pristine Al(111) after an uptake of 10.9 F atoms nm⁻², recoil ejection of F from the surface, outermost F coordinated to 1 Al of the surface, one run after a 8.906 eV kick straight out along the normal, lateral cell area 0.83 nm², 0 K; r2SCAN molecular dynamics; rise of the F (at 5.88 fs): 0.54 Å; rise of the F (at 12.74 fs): 1.07 Å; rise of the F (at 19.54 fs): 1.51 Å; rise of the F (at 29.22 fs): 2.03 Å; rise of the F (at 40.29 fs): 2.56 Å; rise of the F (at 50.22 fs): 3.00 Å
Si(110), with one H on each top Si atom, then modified (added HF: 0.8 per nm²), recoil ejection of F from the surface, kick along the outward normal to the F atom, which has 1 F-Si bond to the surface and is outermost, 1.25 nm² cell at 0 K, one trajectory after a recoil of 7.243 eV; r2SCAN molecular dynamics; rise of the F (at 6.53 fs): 0.54 Å; rise of the F (at 14.21 fs): 1.06 Å; rise of the F (at 23.13 fs): 1.56 Å; rise of the F (at 33.63 fs): 2.04 Å; rise of the F (at 45.63 fs): 2.50 Å; rise of the F (at 60.63 fs): 3.00 Å